Computed values

[B3LYP-D4/C-PCM] the second transition state in the aqueous cleavage of the Si-N bond of Si(OSi(OH)3)(OH)2-NHSiH3 (a cluster model of nitride with silica on it) by H3PO4, 3 further explicit waters, etchant at 1 mol/L, associative path; at this point: Si-N breaks: Si–N distance to the leaving group = 2.491 Å, magnitude of the imaginary vibrational frequency = 136 cm⁻¹
[ωB97X-D3(BJ)] gaseous Si(NH2)(OMe)3, name: aminotrimethoxysilane: Si-N internuclear distance = 1.701 Å, Si–O distance (center to ligand) = 1.636 Å, smallest angle subtended at silicon by its nitrogen and oxygen neighbours = 106 degrees, maximum N–Si–O valence angle = 117 degrees, min ∠O-Si-O = 105 degrees, largest O–Si–O bond angle = 114 degrees
[B3LYP-D4/C-PCM] first intermediate in the aqueous cleavage of the Si-N bond of Si(NH2)2-NH in the ring Si(NH2)2NH(SiH2NH) (a cluster model of silicon nitride) by HF with H3O⁺, 3 further explicit waters, etchant at 1 mol/L, its parts already together, associative path; at this point: adduct: Si–N distance to the leaving group = 1.808 Å, Si–F distance to the incoming group = 1.656 Å, angle θ between the newly formed bond and the bond to the leaving group (LG) = 114 degrees
[B3LYP-D4/C-PCM] first intermediate in the aqueous cleavage of the Si-N bond of Si(NH2)2F-NHSiH3 (a cluster model of silicon nitride) by water, 6 further explicit waters, in pure water, associative path; at this point: adduct: Si–N distance to the leaving group = 1.735 Å, Si–O distance to the incoming group = 1.958 Å, angle θ between the newly formed bond and the bond to the leaving group (LG) = 88 degrees